formula, symmetry, system, method, remark, result
cubic copper (Cu), Fm-3m, "cleavage fracture on a (111) plane decorated with S_Cu substitutional defects, 18.09 S atoms/nm² (1 per primitive in-plane cell), charge-neutral supercell, cleaved between atomic layers 2.06 Å apart", DFT (r2SCAN), -, normal traction Tn at rigid opening δ = 2.2 Å 1.33 GPa
tetragonal iridium dioxide (IrO2), P42/mnm, "(110) cleavage, rutile phase, oxygen termination on both faces, cut through a 0.74 Å interlayer gap", DFT (r2SCAN), may be of another magnetic state, normal traction Tn at rigid opening δ = 1.05 Å 16.3 GPa; normal traction Tn at rigid opening δ = 1.4 Å 9.09 GPa; normal traction Tn at rigid opening δ = 1.9 Å 3.84 GPa; normal traction Tn at rigid opening δ = 2.6 Å 1.18 GPa; normal traction Tn at rigid opening δ = 3.6 Å 0.30 GPa
TaN, P-6m2, "cleavage through a sheet of B on N sites in the (10-10) plane, WC-type structure, 2.95 B per nm² or 1 per 4 primitive cells of the plane, neutral cell, cut between atomic planes 1.70 Å apart, with N outermost on one side and Ta on the other", DFT (r2SCAN), r2SCAN probably overstates the clean faces' magnetism; the guest affects this cut only indirectly, normal traction Tn at rigid opening δ = 2.2 Å 4.07 GPa
rhombohedral bismuth(III) telluride (Bi2Te3), R-3m, "(0001) cleavage, tetradymite structure, cleaved between atomic planes 2.97 Å apart, Te-terminated on both sides", r²SCAN+rVV10, -, normal traction Tn at rigid opening δ = 1.05 Å 1.19 GPa; normal traction Tn at rigid opening δ = 1.4 Å 1.06 GPa; normal traction Tn at rigid opening δ = 1.9 Å 0.77 GPa; normal traction Tn at rigid opening δ = 2.6 Å 0.47 GPa; normal traction Tn at rigid opening δ = 3.6 Å 0.24 GPa